Calculated properties

## rhombohedral ordered HgSe₀.₅Te₀.₅ (#160), neutral vacant Hg site (next to 3 Se and 1 Te), supercell size: 28 atoms, reference: pure elements
DFT-PBE results
remark: doubtful: it includes the strain energy of another functional's geometry
formation energy: 1.01 eV

## orthorhombic tridymite (SiO2) (C2221), (110) surface, 4.4 Å film
DFT-PBE results
electron affinity: 2.34 eV
observed: SiO2 (amorphous): electron affinity = 0.9 eV (300 K, approximate)

## tetragonal Mg₂SnSiN₄ (#82), substitutional Sb impurity at the Si site, 1/4 substitution
DFT-PBE results
lattice constant a: 4.787 Å
lattice constant c: 9.093 Å
mean distance from the doped site to its 4 nearest neighbours: 2.045 Å
change in volume per atom: 4.418 %

## GeSSe (P3m1), sheet, 1 layer
DFT-HSE06 results
remark: doubtful
ionization energy: 6.08 eV

## orthorhombic TiNbSi₄ (#22), (1 1 0) surface plane, 8.3 Å thick film
DFT-r2SCAN results
surface energy: 2.49 J/m²

## Ge6Si (C2/m), neutral Ge vacancy (site 2 of 6), 56-atom cell
revPBE results
calculated gap between filled and empty levels: 0.000 eV

## triclinic NbVO₅ (#1), neutral vacant O site (next to 1 Nb and 2 V), 28 atoms/cell
DFT-PBE results
mean outward shift of the defect site's first shell of neighbours: -0.028 Å
largest shift of a host atom: 2.566 Å

## Cd3HgSTeSe2 (Cm)
revPBE results
remark: doubtful: it includes the strain energy of another functional's geometry
energy of mixing from Cd3HgSTe3 and Cd3HgSSe3 in the R3m structure: 7.644 meV/atom

## InGa₅Se₃S₃, sheet
PBEsol+D3(BJ) results
remark: doubtful
ionization energy: 5.95 eV

## Fe4Co (I4/m), (110) surface, 4.5 Å film
MEAM (force field) results
surface energy: 2.49 J/m²

## rhombohedral ordered Si₀.₅Ge₀.₃Sn₀.₂ (#160)
PET-OMat-S (machine-learned potential) results
bulk modulus: 61 GPa

## tetragonal BaSc₄Si₃ (#123)
DFT-PBE results
lattice constant a: 4.600 Å
lattice constant c: 9.013 Å

## monoclinic Sb₄SeSTe₄ (#6), sheet, 2 ML
DFT (LDA) results
remark: doubtful
electron affinity: 4.60 eV

## orthorhombic Ba₃Al₂Si₂ (#71), (1 0 0) surface plane, 8.5 Å thick film
r2SCAN+rVV10 results
remark: doubtful: it includes the strain energy of another functional's geometry
surface energy: 0.90 J/m²

## monoclinic Ir₃Rh (#12), (0 1 0) surface plane, 4.1 Å thick film
DFT (LDA) results
work function: 4.63 eV

## orthorhombic FePdNi (#44), (0 1 0) surface plane, 7.0 Å thick film
BLYP results
magnetic moment: 1.34 μB per atom

## orthorhombic TiGeO₄ (#65), (0 1 0) surface plane, 12.9 Å thick film
DFT-PBEsol results
ionization energy: 7.80 eV

## NbSiAs (P4/nmm)
PW91 results
density of states within about 0.4 eV of the Fermi level: 0.233 states/eV per atom

## graphite (C) (#194), neutral C self-interstitial, 36 atoms/cell
DFT-PBE results
remark: doubtful: the moment doesn't fit the electron count, so bands are partly filled on this k-mesh
calculated gap between filled and empty levels: 0.000 eV

## SnGe3Se2Te2 (Cm), (010) surface, 4.1 Å film
DFT-PBEsol results
surface energy: 0.26 J/m²

## orthorhombic Si₆C₅Ge (#25), neutral vacant C site (site 1 of 3), supercell size: 48 atoms, reference: pure elements
DFT-r2SCAN results
formation energy: 3.45 eV

## HfZrSi2O8 (P-4m2), N substituting for O (site 1 of 4), 6.25% N
DFT-r2SCAN results
net spin moment of the cell: 0.999 μB
largest spin moment on one atom: 0.590 μB

## O1-NiO2 (P-3m1), Cu substituting for Ni, under -0.5% of biaxial strain in the (0001) plane, 1 in 9
DFT-HSE06 results
remark: doubtful
calculated widest gap near the Fermi level: 1.004 eV

## tetragonal Li₂BaGa₂ (#139)
WC results
calculated band gap: 0.00 eV